| formula | symmetry | method | result |
|---|---|---|---|
| triclinic IrSe₂ (iridium diselenide) | P1̄, #2 | r2SCAN+rVV10 | zz component of the Ir electric-field-gradient tensor in its principal axis system -21.1 ×10²¹ V/m²; electric field gradient asymmetry η at the iridium nucleus 0.18; Ir quadrupolar coupling magnitude 416 MHz; Ir NQR frequency ν_NQR (highest line) 209 MHz |
| Sc4NiRh2Pt | R-3m | r²SCAN | zz component of the Pt electric-field-gradient tensor in its principal axis system -1.41 ×10²¹ V/m²; electric field gradient asymmetry η at the platinum nucleus 0.00 |
| Fr2HgI2Cl2 | P21/m | r2SCAN+rVV10 | zz component of the Hg electric-field-gradient tensor in its principal axis system -15.4 ×10²¹ V/m²; electric field gradient asymmetry η at the mercury nucleus 0.56; Hg quadrupolar coupling magnitude 144 MHz; Hg NQR frequency ν_NQR (highest line) 75.6 MHz |
| Pt2AgSn | P4/mmm | r²SCAN | zz component of the Pt electric-field-gradient tensor in its principal axis system -15.5 ×10²¹ V/m²; electric field gradient asymmetry η at the platinum nucleus 0.57 |